{"compound": "second saddle point along the reaction coordinate for Ge–O cleavage by HF2⁻ in water (GeO2 modeled as a Ge(OH)3-OGe(OH)3 cluster)", "system": "no further explicit waters, etchant at 1 mol/L, associative path; at this point: Ge-O breaks and H transfer", "method": "ωB97M-V/SMD//B3LYP-D4", "remark": "the vibrations don't confirm a saddle", "Wiberg bond index (WBI) for the Ge-O bond to the departing group": 0.14, "IAO charge on the central Ge atom [e]": 1.79, "leaving O atom charge (IAO) [e]": -0.87}
{"compound": "fourth transition state in the aqueous cleavage of the Ge-O bond of Ge(OH)F2-OSiH3 (a cluster model of SiGe's oxide) by HF with H3O⁺", "system": "3 further explicit waters, etchant at 1 mol/L, its parts already together, associative path; at this point: Ge-O breaks", "method": "ωB97M-V/SMD//B3LYP-D4", "Wiberg bond index (WBI) for the Ge-O bond to the departing group": 0.08, "IAO charge on the central Ge atom [e]": 1.88, "leaving O atom charge (IAO) [e]": -0.86}